Simulation summary

We ran HSEsol on Sr3MoS6 [C2/m] and found that its calculated electronic band gap is 0.50 eV.
We ran MACE-MPA-0 (machine-learned potential) on wurtzite-stannite copper zinc silicon sulfide (uniaxial strain ε = +0.75% along [001]) and found that its strain energy per atom is 0.394 meV atom⁻¹ and its uniaxial normal stress (compression negative) is 0.910 GPa.
When Ir3Si [I4/mcm] (-3% biaxial strain in the (110) plane, other dimensions held) is calculated with OFR2, the density of states within about 0.2 eV of the Fermi energy is 0.533 states/eV per atom.
When Zr<sub>4</sub>ZnC<sub>2</sub>Bi [P-6m2] is calculated with r2SCAN, the ΔE<sub>f</sub> is -0.70 eV/atom.